First-principles data

| crystal | symmetry | theory | result |
|---|---|---|---|
| GeS | R3m | LDA | elastic constant C33 66.05 GPa; elastic constant C44 59.57 GPa; Poisson's ratio (Voigt–Reuss–Hill average) 0.214; vL (polycrystal) 4.919 km/s; transverse sound velocity vt of the polycrystalline aggregate 2.967 km/s; Debye temperature (elastic) 366.7 K |
| Ti3Sr2BaO9 | #164 | PBE | elastic constant C33 317.2 GPa; elastic constant C44 102.8 GPa; Poisson's ratio (Voigt–Reuss–Hill average) 0.237; vL (polycrystal) 7.634 km/s; transverse sound velocity vt of the polycrystalline aggregate 4.483 km/s; Debye temperature (elastic) 638.1 K |
| ordered Sc0.5In0.5N | #123 | PW91 | elastic constant C33 278.1 GPa; elastic constant C44 126.3 GPa |
| TaHfN | P4/nmm | PBE | elastic constant C33 274.4 GPa; elastic constant C44 52.95 GPa; Poisson's ratio (Voigt–Reuss–Hill average) 0.332; vL (polycrystal) 4.698 km/s; transverse sound velocity vt of the polycrystalline aggregate 2.355 km/s; Debye temperature (elastic) 321.6 K |
| InScYN3 | #156 | PBE | elastic constant C33 325.6 GPa; elastic constant C44 78.53 GPa |
| Hf2CN | #123 | PBE | elastic constant C33 547.8 GPa; elastic constant C44 176.4 GPa |
| indium monosulfide | #194 | rev-vdW-DF2 | elastic constant C33 38.64 GPa; elastic constant C44 10.20 GPa; Poisson's ratio (Voigt–Reuss–Hill average) 0.278 |
| ordered Sn0.125Si0.875 | #121 | r2SCAN | elastic constant C33 149.0 GPa; elastic constant C44 72.83 GPa; Poisson's ratio (Voigt–Reuss–Hill average) 0.219; Vickers hardness (empirical model) 9.176 GPa; vL (polycrystal) 7.478 km/s; transverse sound velocity vt of the polycrystalline aggregate 4.486 km/s |